{"formula": "m-hafnium oxide", "case": "complex formed by a substitutional Ti impurity at the Hf site and the N interstitial, charge +2, spin 1/2, about C1 symmetry, nucleus: Hf with 7 O at 2.03 to 2.43 Å, 3.23 Å from the atom with the most spin", "xc": "r2SCAN on HSE06 geometries", "remark": "the isotropic part lacks core polarization", "¹⁷⁷Hf isotropic hyperfine parameter a_iso [MHz]": 14.3, "¹⁷⁷Hf dipolar HFC A_dip (A∥ = A_iso + 2A_dip) [MHz]": 1.33}